Calculated properties

According to DFT (r2SCAN), a (100)-cut slab of Ce1 Pd2 Si2 (thickness ≈ 8 Å, Ca substituted for the outermost Ce) has a calculated band gap of 0.00 eV. According to MVS, the (001) face of S1 Sn1 in P4/nmm (23.0 Å slab) has a calculated band gap of 0.89 eV. In the lab, bulk S1 Sn1 (orthorhombic, Pnma) shows a band gap of 1.1 eV (approximate). According to GW (G0W0 from r2SCAN), ordered Mg0.25Zn0.75S0.5Te0.5 in Pm has a calculated band gap of 2.03 eV. According to HISS, the (010) face of Au1 Co1 K2 O4 in Amm2 (6.6 Å slab) has a calculated band gap of 3.60 eV.